Calculated properties

Task: estimate the non-spin-polarized r²SCAN+rVV10//rev-vdW-DF2 result for the reaction Sc(CH3CH(CH2)CH3)I2* → Sc(CH3C(CH2)CH3)I2* + H* on Al3Sc(111) (remark: the same calculation in rev-vdW-DF2 missed its lab check; these minima needn't be the lowest).
Answer: forward energy barrier measured from the nearest reactant-side minimum along the reaction path 0.415 eV and reverse E_a from the product-side minimum next to the TS 0.403 eV

Q: What does non-spin-polarized r²SCAN+rVV10//rev-vdW-DF2 give for CF3C(O)O(a) → CF3CO(a) + O(a) on the Rh(211) facet (remark: the same calculation in rev-vdW-DF2 missed its lab check; these minima needn't be the lowest)?
A: The forward energy barrier measured from the nearest reactant-side minimum along the reaction path is 0.410 eV and the reverse E_a from the product-side minimum next to the TS is 0.553 eV.

Q: What does non-spin-polarized r²SCAN+rVV10//rev-vdW-DF2 give for the reaction NH3* + F* → NH2* + HF* on β-Mo2N(001) (remark: the same calculation in rev-vdW-DF2 missed its lab check; these minima needn't be the lowest)?
A: The forward energy barrier measured from the nearest reactant-side minimum along the reaction path is 1.495 eV and the reverse E_a from the product-side minimum next to the TS is 0.047 eV.

Q: What does non-spin-polarized r²SCAN+rVV10//rev-vdW-DF2 give for the CH3CH(CH3)O* → CH3C(CH3)O* + H* step on an Al3Ti(110) slab (remark: the same calculation in rev-vdW-DF2 missed its lab check; these minima needn't be the lowest)?
A: The forward energy barrier measured from the nearest reactant-side minimum along the reaction path is 1.715 eV and the reverse E_a from the product-side minimum next to the TS is 0.457 eV.

Task: estimate the non-spin-polarized r²SCAN+rVV10//rev-vdW-DF2 result for the reaction CH2NH* → CHNH* + H* on MnP-type RhSi(011) (remark: the same calculation in rev-vdW-DF2 missed its lab check; these minima needn't be the lowest).
Answer: forward energy barrier measured from the nearest reactant-side minimum along the reaction path 0.686 eV and reverse E_a from the product-side minimum next to the TS 0.784 eV

Q: What does non-spin-polarized r²SCAN+rVV10//rev-vdW-DF2 give for Al(C2H5)2F(a) → Al(C2H5)F(a) + C2H5(a) at the IrAl(110) surface (remark: the same calculation in rev-vdW-DF2 missed its lab check; these minima needn't be the lowest)?
A: The forward energy barrier measured from the nearest reactant-side minimum along the reaction path is 0.103 eV and the reverse E_a from the product-side minimum next to the TS is -0.010 eV.

Q: What does non-spin-polarized r²SCAN+rVV10//rev-vdW-DF2 in VASP give for the reaction CH3C(CH2)CH3* → CH3C(CH)CH3* + H* on Cu(111) (remark: the same calculation in rev-vdW-DF2 missed its lab check; these minima needn't be the lowest)?
A: The forward energy barrier measured from the nearest reactant-side minimum along the reaction path is 1.385 eV and the reverse E_a from the product-side minimum next to the TS is 0.809 eV.

Task: estimate the non-spin-polarized r²SCAN+rVV10//rev-vdW-DF2 result for the reaction CHCHCHC* → CHCHCH* + C* on tetragonal MoSi2(112) (remark: the same calculation in rev-vdW-DF2 missed its lab check; these minima needn't be the lowest).
Answer: forward energy barrier measured from the nearest reactant-side minimum along the reaction path 1.632 eV and reverse E_a from the product-side minimum next to the TS 0.768 eV

Task: estimate the non-spin-polarized r²SCAN+rVV10//rev-vdW-DF2 in VASP result for SiH2(a) → SiH(a) + H(a) on the Ir(211) facet (remark: the same calculation in rev-vdW-DF2 missed its lab check; these minima needn't be the lowest).
Answer: forward energy barrier measured from the nearest reactant-side minimum along the reaction path 0.048 eV and reverse E_a from the product-side minimum next to the TS 1.521 eV

Task: estimate the non-spin-polarized r²SCAN+rVV10//rev-vdW-DF2 result for the reaction CH2CHC(O)CHCHCCH* + O* → CHCHC(O)CHCHCCH* + OH* on Mo(110) (remark: the same calculation in rev-vdW-DF2 missed its lab check; these minima needn't be the lowest).
Answer: forward energy barrier measured from the nearest reactant-side minimum along the reaction path 1.259 eV and reverse E_a from the product-side minimum next to the TS 0.394 eV

Task: estimate the non-spin-polarized r²SCAN+rVV10//rev-vdW-DF2 in VASP result for the reaction SiCl3I* → SiCl3* + I* on tetragonal WSi2(112) (remark: the same calculation in rev-vdW-DF2 missed its lab check; these minima needn't be the lowest).
Answer: forward energy barrier measured from the nearest reactant-side minimum along the reaction path 0.416 eV and reverse E_a from the product-side minimum next to the TS 2.151 eV

Task: estimate the non-spin-polarized r²SCAN+rVV10//rev-vdW-DF2 result for the reaction cyclo[C(C)CCHCHCH]* → cyclo[CCCHCHCH]* + C* on NiAl(110) (remark: the same calculation in rev-vdW-DF2 missed its lab check; these minima needn't be the lowest).
Answer: forward energy barrier measured from the nearest reactant-side minimum along the reaction path 0.882 eV and reverse E_a from the product-side minimum next to the TS 0.315 eV

Q: What does non-spin-polarized r²SCAN+rVV10//rev-vdW-DF2 in VASP give for the surface reaction CH3C(O)2CHC(CH3)O_ads → CH3C(CH)O_ads + CH3C(O)O_ads over Ru(0001) (remark: the same calculation in rev-vdW-DF2 missed its lab check; these minima needn't be the lowest)?
A: The forward energy barrier measured from the nearest reactant-side minimum along the reaction path is 0.210 eV and the reverse E_a from the product-side minimum next to the TS is 1.578 eV.

Task: estimate the non-spin-polarized r²SCAN+rVV10//rev-vdW-DF2 result for the reaction SiClN(CH3)2* → N(CH3)2* + SiCl* on C54-TiSi2(111) (remark: the same calculation in rev-vdW-DF2 missed its lab check; these minima needn't be the lowest).
Answer: forward energy barrier measured from the nearest reactant-side minimum along the reaction path 0.003 eV and reverse E_a from the product-side minimum next to the TS 0.716 eV

Task: estimate the non-spin-polarized r²SCAN+rVV10//rev-vdW-DF2 result for the reaction Ni(dmap)* → Ni(CH3N(CH3)CH2C(CH3)O)* + H* on NiSi(111) (dmap: 1-dimethylamino-2-propoxide) (remark: the same calculation in rev-vdW-DF2 missed its lab check; these minima needn't be the lowest).
Answer: forward energy barrier measured from the nearest reactant-side minimum along the reaction path 1.313 eV and reverse E_a from the product-side minimum next to the TS 0.083 eV

Task: estimate the non-spin-polarized r²SCAN+rVV10//rev-vdW-DF2 in VASP result for the C2H5* → C2H4* + H* step on a NiSi2(111) slab (remark: the same calculation in rev-vdW-DF2 missed its lab check; these minima needn't be the lowest).
Answer: forward energy barrier measured from the nearest reactant-side minimum along the reaction path 1.898 eV and reverse E_a from the product-side minimum next to the TS 0.274 eV